With PBEsol (partly with r2SCAN force constants) + T-matrix and Boltzmann transport, we obtain for a Re-on-Si substitution (ReSi) in 4H-silicon carbide (4H polytype, hexagonal silicon site, q = +1, 2 unpaired spins, without phonon-carrier scattering, orientation-averaged) (remark: the same calculation in r2SCAN missed its lab check on dopants that give free carriers; the defect's scattering is probably a little low; leaves out scattering by the defect's spin or reorientation; from a small supercell, whose images affect the defect strongly) a defect concentration for a 10% reduction in lattice thermal conductivity at 300 K of 8.3e+17 cm^-3 and a defect concentration for a 50% reduction in lattice thermal conductivity at 300 K of 2.7e+19 cm^-3.